{"formula": "rhombohedral MgPtO3 (magnesium platinum oxide)", "sg": "R3c", "xc": "DFT (r2SCAN)", "Pt 5d orbital occupancy per atom": 7.7, "centre of gravity of the occupied Pt 5d states with respect to the top of the valence band [eV]": -3.63, "O 2p orbital occupancy per atom": 5.1, "centre of gravity of the occupied O 2p states with respect to the top of the valence band [eV]": -3.55}
{"formula": "tetragonal Pd2PtZn intermetallic", "sg": "P4/mmm", "xc": "DFT (r2SCAN)", "heat of formation [eV per atom]": -0.33}
{"formula": "rhombohedral La3MgZn8 intermetallic", "sg": "R3m", "xc": "DFT (r2SCAN)", "CIE 1976 lightness": 87, "CIELAB red-green coordinate a*": 1, "CIE b*": 1, "metric chroma C*ab": 1}
{"formula": "rhombohedral IrSi64 (iridium silicide)", "sg": "R-3m", "xc": "DFT (r2SCAN)", "shear elastic modulus [GPa]": 59.9, "modulus of elasticity [GPa]": 149, "Poisson's ratio ν": 0.24, "volumetric mass density [g/cc]": 2.54, "incompressibility K [GPa]": 97.2, "universal anisotropy index (5G_V/GR + KV/KR − 6)": 0.44}
{"formula": "tetragonal Mg3HfPd12 intermetallic", "sg": "P4/mmm", "xc": "DFT (r2SCAN)", "density of states at the Fermi energy [per eV per atom]": 0.82}
{"formula": "WRu3", "sg": "Pm-3m", "xc": "DFT (r2SCAN)", "volume per atom [Å³ per atom]": 14.1}
{"formula": "tetragonal La2Pt2Te (lanthanum platinum telluride)", "sg": "P4/mbm", "xc": "r²SCAN+rVV10", "ε2 at 3 eV excluding the intraband (Drude) term": 16, "ε2 at 5 eV excluding the intraband (Drude) term": 9.4}
{"formula": "monoclinic Lu15ScO24 (lutetium scandium oxide)", "sg": "C2", "xc": "DFT (r2SCAN)", "average Lu Bader charge [e]": 2.18, "average Sc Bader charge [e]": 2.10, "average O Bader charge [e]": -1.45}
{"formula": "tetragonal LaAg4Sn2 intermetallic", "sg": "P42/mnm", "xc": "DFT (r2SCAN)", "computed band gap with SOC [eV]": 0.00}
{"formula": "orthorhombic GaGeAt", "sg": "Cmcm", "xc": "r²SCAN + SOC", "valence-band spin splitting Δv [meV]": 0.00, "valence-band linear Rashba/Dresselhaus spin-splitting coefficient [eV Å]": 0.00, "conduction-band spin splitting [meV]": 0.00, "conduction band spin splitting parameter αc [eV Å]": 0.00}
{"formula": "triclinic Zr(NH3)F4", "sg": "P-1", "xc": "r²SCAN+rVV10", "bulk/shear modulus ratio": 1.74, "speed of sound (longitudinal) [km/s]": 4.54, "transverse acoustic velocity [km/s]": 2.59, "average speed of sound [km/s]": 2.88, "Debye temperature [K]": 403, "amorphous limit of the lattice thermal conductivity [W/(m K)]": 1.2}
{"formula": "hexagonal Ca3IrGa3Ge2 (calcium iridium gallium germanide)", "sg": "P-62m", "xc": "DFT (r2SCAN)", "resistivity × MFP, worst axis [×10⁻¹⁶ Ω m²]": 20.2}
{"formula": "monoclinic Y4US7 (yttrium uranium sulfide)", "sg": "Cm", "xc": "hybrid DFT (HSE06)", "computed energy gap [eV]": 0.00}
{"formula": "monoclinic Eu2FeSbO6", "sg": "C2/m", "xc": "r²SCAN+U", "density of states at the Fermi energy including spin-orbit interaction [per eV per atom]": 0.99}
{"formula": "monoclinic BiNpBr6 (bismuth neptunium bromide)", "sg": "C2/m", "xc": "r²SCAN+rVV10", "volume per atom [Å³ per atom]": 35.1}
{"formula": "orthorhombic Na3WO4F", "sg": "Pnma", "xc": "DFT (r2SCAN)", "average Na Bader charge [e]": 0.90, "average W Bader charge [e]": 2.91, "average O Bader charge [e]": -1.18, "average F Bader charge [e]": -0.89}